First-principles data

We ran HSE12 on the (100) surface plane of GdCuGa3 [I4mm] (slab thickness = 8.2 Å) and found that its density of states within about 0.2 eV of the Fermi energy is 0.299 states/eV per atom, its spin polarisation near the Fermi level is -14.67 % and its highest spin magnetic moment among all atomic sites is 7.149 μ_B.